First-principles data

compound	system	theory	remark	result
GaN(10-10), with one OH on each top Ga and one H on each top N, after replacing 1.0 OH per nm² by Br	0.99 nm² cell	r2SCAN+rVV10	-	mean QTAIM (Bader) atomic charge of added Br bonded to 1 Ga -0.57 e; mean Br-Ga bond distance for added Br coordinated to 1 Ga 2.344 angstrom
germanium (100) surface, initially bare with p(2×2) buckled dimers, with 7.8 × 10¹⁴ Cl atoms/cm² adsorbed	surface area of 1.28 nm² per cell	r2SCAN+rVV10	a rebuilt layer, which a real surface needn't reach	mean QTAIM (Bader) atomic charge of added Cl bonded to 1 Ge -0.52 e; mean Cl-Ge bond distance for added Cl coordinated to 1 Ge 2.153 angstrom
initially clean anatase TiO₂(001) after substitution of 5.5 O atoms per nm², each by 2 F	surface area of 1.28 nm² per cell	r2SCAN+rVV10	the starting surface has a lower form	mean QTAIM (Bader) atomic charge of added F bonded to 1 Ti -0.58 e; mean F-Ti bond distance for added F coordinated to 1 Ti 1.748 angstrom
pristine (2×2) adatom–rest-atom Si(111) slab after HCl adsorption at 7.8 per nm²	surface area of 1.53 nm² per cell	r2SCAN+rVV10	a rebuilt layer, which a real surface needn't reach	mean QTAIM (Bader) atomic charge of added Cl bonded to 1 Si -0.76 e; mean Cl-Si bond distance for added Cl coordinated to 1 Si 2.053 angstrom
4H-SiC(0001) with a full H monolayer on the surface Si atoms, after 9.2 nm⁻² of the H have been replaced by Cl	surface area of 0.98 nm² per cell	r2SCAN+rVV10	a rebuilt layer, which a real surface needn't reach; on the hexagonally stacked one of this polytype's two terraces	mean QTAIM (Bader) atomic charge of added Cl bonded to 1 Si -0.77 e; mean Cl-Si bond distance for added Cl coordinated to 1 Si 2.039 angstrom
AlN(101̄0) with 2.2 × 10¹⁴ OH cm⁻² replaced by Br, starting from one OH per top Al and one H per top N	surface area of 0.93 nm² per cell	r2SCAN+rVV10	the starting surface has a lower form	mean QTAIM (Bader) atomic charge of added Br bonded to 1 Al -0.79 e; mean Br-Al bond distance for added Br coordinated to 1 Al 2.319 angstrom
GaAs(110) + 8.9 F/nm² (adsorbed on the bare surface)	surface area of 1.35 nm² per cell	r2SCAN+rVV10	a rebuilt layer, which a real surface needn't reach	Bader charge averaged over added fluorine atoms that each bind 2 Ga and sit over 0.6 Å below one or more of those -0.78 e; mean fluorine–gallium bond length for added fluorine that is 2-fold coordinated by gallium and sits over 0.6 Å below at least one of those atoms 1.924 angstrom